ZrMoGeSi3 (space group Amm2), -2.25% uniaxial strain along [100]
functional: PBEsol
maximum first-shell bond length around molybdenum: 2.763 Å
mean lateral strain ε_lat: 0.433 %

WMo2Ni2 (space group C2/m), uniaxial [100] strain of +1%
functional: PBE
maximum first-shell bond length around molybdenum: 3.045 Å
mean lateral strain ε_lat: -0.308 %

Mo3ReS8 (space group Pmm2), -1% biaxial strain in the (010) plane
functional: r2SCAN+D3(BJ)
maximum first-shell bond length around molybdenum: 2.435 Å
strain perpendicular to the (010) plane: 0.549 %

MoW3S8 (space group Imm2), +1.6% biaxial strain in the (001) plane
functional: PBE+D3(BJ)
maximum first-shell bond length around molybdenum: 2.412 Å
strain perpendicular to the (001) plane: -0.408 %

MoReS4 (space group Pm), +1% biaxial strain in the (001) plane
functional: PBE+D3(BJ)
maximum first-shell bond length around molybdenum: 2.449 Å
strain perpendicular to the (001) plane: -0.789 %

TaMo5 (space group Cmmm), (001) in-plane biaxial strain of +2%
functional: PBE
maximum first-shell bond length around molybdenum: 3.277 Å
strain perpendicular to the (001) plane: -1.297 %

ReMoO6 (space group Cmmm), (100) in-plane biaxial strain of -0.75%
functional: PBE
maximum first-shell bond length around molybdenum: 1.919 Å
strain perpendicular to the (100) plane: 0.252 %

HfMoWTiO8 (space group Pmmm), (100) in-plane biaxial strain of +1%
functional: PBE
maximum first-shell bond length around molybdenum: 2.087 Å
strain perpendicular to the (100) plane: -0.951 %

ScHfMo2Ga2 (space group Amm2), uniaxial [010] strain of -3%
functional: PBEsol
maximum first-shell bond length around molybdenum: 3.103 Å
mean lateral strain ε_lat: 0.945 %

WMo2 (space group Fmmm), +4.5% uniaxial strain along [001]
functional: PBEsol
maximum first-shell bond length around molybdenum: 2.791 Å
mean lateral strain ε_lat: -1.259 %

ordered W0.25Mo0.75Te2 (space group Imm2), (010) in-plane biaxial strain of +1%
functional: rev-vdW-DF2
maximum first-shell bond length around molybdenum: 2.741 Å
strain perpendicular to the (010) plane: -0.520 %

ordered W0.25Mo0.75S2 (space group Pmm2), (010) in-plane biaxial strain of -1%
functional: PBE+D3(BJ)
maximum first-shell bond length around molybdenum: 2.399 Å
strain perpendicular to the (010) plane: 0.347 %